DFT results

HSE06 predicts that an In–Mg defect pair (In<sub>Ga</sub>–Mg<sub>Ga</sub>) in wurtzite GaN (P6<sub>3</sub>mc) (charge 0, spin 1/2, about C1 symmetry, nucleus: Ga with 4 N at 1.91 to 1.96 Å, 1.91 Å from the atom with the most spin, the 3rd highest in isotropic coupling's size of 3 such) (remark: may not be the lowest state of this charge; the cell is far too small for this state; sensitive to the k-mesh; the isotropic part lacks core polarization) has an isotropic ⁶⁹Ga hyperfine coupling a of -37.9 MHz and an axial ⁶⁹Ga hyperfine coupling b (A∥ = a + 2b) of -0.42 MHz. DD-PBE0 on HSE06 geometries gives a Li–N defect pair (Li<sub>Ga</sub>–N<sub>O</sub>) in beta-Ga<sub>2</sub>O<sub>3</sub> (C2/m) (charge 0, spin 1/2, on the O site with 3 Ga at a mean 1.91 Å and the Ga site with 6 O at a mean 2.00 Å, about C1 symmetry, nucleus: Ga with 4 O at 1.80 to 1.96 Å, 2.78 Å from the atom with the most spin) (remark: the isotropic part lacks core polarization) an isotropic ⁶⁹Ga hyperfine coupling a of -11.2 MHz and an axial ⁶⁹Ga hyperfine coupling b (A∥ = a + 2b) of 1.02 MHz. DD-PBE0 on HSE06 geometries gives a Ga–S defect pair (Ga<sub>As</sub>–S<sub>As</sub>) in zinc-blende GaAs (charge 0, spin 1/2, about C1 symmetry, nucleus: Ga with 1 Ga at 2.38 Å, 2 As at 2.47 to 2.49 Å and 1 S at 2.52 Å, 2.38 Å from the atom with the most spin) (remark: sensitive to the k-mesh; the isotropic part lacks core polarization) an isotropic ⁶⁹Ga hyperfine coupling a of -42.2 MHz and an axial ⁶⁹Ga hyperfine coupling b (A∥ = a + 2b) of 5.25 MHz.